Computed values

monoclinic SnCo<sub>5</sub>Fe<sub>3</sub>Ta<sub>3</sub> in #8 by r²SCAN → magnetization M 0.98 μB per atom
double perovskite OsFeCa<sub>2</sub>O<sub>6</sub> in #14, Ta-for-Os substitution, 1-in-4 replacement by TM (remark: doubtful) → M<sub>tot</sub> per cell 3 Bohr magnetons, maximum local spin moment 3.812 Bohr magnetons